When antiperovskite Co3SnC in No. 221 is calculated with OFR2, the net magnetic moment μ is 0.45 μ_B/atom.
We ran HSE on Zn2Sc2O5 in No. 160 and found that its net magnetic moment μ is 0.00 μ_B/atom.
When Ho6HgSe4 in Cmcm is calculated with r2SCAN+rVV10 (remark: 4f moments left out), the net magnetic moment μ is 0.00 μ_B/atom.
We ran r²SCAN on α-MnS in Fm-3m and found that its net magnetic moment μ is 0.00 μ_B/atom.
When Ba6Rh2Ag in C2/m is calculated with r²SCAN, the net magnetic moment μ is 0.00 μ_B/atom.
When W2Tc3Al in No. 123 is calculated with r²SCAN, the net magnetic moment μ is 0.00 μ_B/atom.
When CaCuMn2O6 in No. 12 is calculated with r2SCAN+U, the net magnetic moment μ is 0.00 μ_B/atom.
When Hf2Al3C4 in No. 194 is calculated with r²SCAN, the net magnetic moment μ is 0.00 μ_B/atom.